DFT results

Li3AgH4F8 (R-3m)
functional: vdW-DF2
mixing enthalpy with respect to R-3m AgHF$_{2}$ and R-3m LiHF$_{2}$: 31.92 meV per atom